DFT results

formula, space group, case, method, remark, result
amorphous SiO2 with 4.1 OH per nm², -, "band of the bend of OH bonded to Si (mixed with the motion of the slab's own bonds; the lower in wavenumber of 2 such; one mode per cell) at the reacting site before the step O-H* + SiH2I2 → O-SiH2I* + HI, 1.5 nm² cell", GGA-PBEsol, "such values missed their lab check in r2SCAN+rVV10; one small patch, and a learned potential made the glass; less sure, as it couples to atoms that were held", harmonic frequency 812 cm^-1
clean Ru(0001) surface, -, "band of the in-plane vibration of H bonded to three Ru (mixed with the up-and-down vibration of H bonded to three Ru; the highest in wavenumber of 3 such; one mode per cell) at the reacting site after the step SiH2Cl* → SiH2* + Cl* (earlier: SiH2Cl2 dissociates at its bond to Cl), computational cell 1.0 nm² in area", GGA-PBEsol, "such values missed their lab check in r2SCAN+rVV10; two H had left the Si atom beforehand, which the equation doesn't show; the product may have lower forms", harmonic frequency 947 cm^-1
zinc-blende GaAs, F-43m, "Si on Ga's site next to a vacancy of Ga, charge 0, Cs symmetry, local vibrational mode: the 3rd highest of 3", RPBE at r2SCAN's lattice, the ground state's spin is unsure, "harmonic mode frequency ω (64-site supercell, Brillouin zone sampled at one point) 354 cm^-1"
rutile O2Sn, -, "N_{O}-F_{O} associate, charge 0, C2v symmetry, local vibrational mode: the 3rd highest of 3, in a phonon gap", HSE06 at r2SCAN's lattice, "its lab check passed, but had no case like this", harmonic vibrational frequency 414 cm^-1
beta-Ga2O3, C2/m, "Cl_{O}-Be_{Ga} associate, charge +2, at a 4-fold site of Ga and a 3-fold site of O, C1 symmetry, local vibrational mode: the highest of 2", RPBE at r2SCAN's lattice, "its lab check passed, but had no case like this; the ground state's spin is unsure", harmonic vibrational frequency 908 cm^-1
β-Si3N4(0001) with surface densities of 6.0 nm⁻² for NH2 and 6.0 nm⁻² for NH, -, "band of the umbrella of CH3 bonded to C (mixed with the wag of CH2 bonded to C and N; 2 modes per cell) at the reacting site before the step N-Hf(NH2)(NEtMe)2* + NH3 → N-Hf(NH2)2(NEtMe)* + HNEtMe (earlier: Hf(NEtMe)4 binds at N-H and loses NEtMe as HNEtMe, then NH3 replaces the grafted group's NEtMe with NH2, releasing HNEtMe), computational cell 1.5 nm² in area", GGA-PBEsol, such values missed their lab check in r2SCAN+rVV10, intensity-weighted mean harmonic frequency 1319 cm^-1
clean Cu(111) surface, -, "band of the Mo-O stretch of O bonded to Mo (one mode per cell) at the reacting site after the step MoO2Cl2 → MoOCl2* + O*, computational cell 0.9 nm² in area", r2SCAN+rVV10, such values missed their lab check in r2SCAN+rVV10; the product may have lower forms, harmonic frequency 1010 cm^-1
otherwise H-covered Ge(001)-2×1, -, "band of the wag of H bonded to B and Ge (mixed with the rock of BH2 bonded to two Ge; twist of BH2 bonded to two Ge; one mode per cell) at the reacting site after the step B2H6(g) → BH3* + BH3(g) (at the two atoms of one dimer (bare Ge and bare Ge)), 2.6 nm² cell", rev-vdW-DF2, the product may have lower forms, harmonic frequency 349 cm^-1
hydroxyl-terminated α-Al2O3(0001) (15.3 μ-OH/nm²), -, "band of the bend of OH bonded to two Al (the 3rd highest in wavenumber of 4 such; 4 modes per cell) at the reacting site after the step O-H* + MoCl5 → O-MoCl4* + HCl, computational cell 1.4 nm² in area", GGA-PBEsol, such values missed their lab check in r2SCAN+rVV10; the product may have lower forms, intensity-weighted mean harmonic frequency 859 cm^-1
amorphous InGaZnO4 with a surface OH density of 6.9 nm⁻², -, "band of the O-H stretch of hydrogen-bonded OH bonded to Ga and In (one mode per cell) at the reacting site after the step O-AlCl2* + H2O → O-AlCl(OH)* + HCl (earlier: AlCl3 monomer binds at O-H and loses Cl as HCl), computational cell 1.2 nm² in area", rev-vdW-DF2, "such values missed their lab check in r2SCAN+rVV10; one small patch, and a learned potential made the glass; the product may have lower forms", harmonic frequency 3107 cm^-1
clean Si(001)-2×1, -, "band of the rock of SiH3 bonded to Si (one mode per cell) at the reacting site after the step Si2H6(g) → Si2H5* + H* (at the two atoms of one dimer (bare Si and bare C)), 2.4 nm² cell", GGA-PBEsol, the product may have lower forms, harmonic frequency 455 cm^-1
ZB InP, -, "O_{P}-Mg_{In} associate, charge 0, C3v symmetry, local vibrational mode: the 2nd highest of 4, 2-fold degenerate, in a phonon gap", RPBE at r2SCAN's lattice, "its lab check passed, but had no case like this", "harmonic mode frequency ω (64-site supercell, Brillouin zone sampled at one point) 262 cm^-1"